Computed values

r2SCAN+rVV10 predicts that rhombohedral I12 Ru1 Y7 in No. 148 has a states at the Fermi level of 0.25 per eV per atom.
DFT-r2SCAN predicts that tetragonal As1 Sn1 Ti1 in No. 129 has a states at the Fermi level of 0.58 per eV per atom.